{"compound": "baddeleyite (ZrO₂)", "system": "F-Cl pair (F_O–Cl_O), charge -1, spin 1/2, on the O site with 3 Zr at a mean 2.09 Å and the O site with 3 Zr at a mean 2.09 Å, about C1 symmetry, nucleus: Zr with 7 O at 2.06 to 2.29 Å, 3.26 Å from the atom with the most spin", "method": "PBEsol on HSE06 geometries", "remark": "hardly checked against measurements for such a metal; this charge is never the stable one; the orbital term is left out, and may be large; the isotropic part lacks core polarization", "⁹¹Zr dipolar hyperfine term T (A∥ = a_iso + 2T) [MHz]": -2.58}